rev-vdW-DF2 gives the reaction CHCHO* → HCO* + CH* on Ir(100) (remark: this method missed its lab check) an Ea from the adsorbed reactant of 1.00 eV. RPBE//rev-vdW-DF2 predicts that cleavage of hydrogen from surface-bound N(CH3)2, with CH3NCH2 and H both staying adsorbed, on Ni2Al3(10-11) terminated by aluminum (remark: the barrier may be too low, as DFT didn't follow the whole path) has an Ea from the adsorbed reactant of 1.10 eV.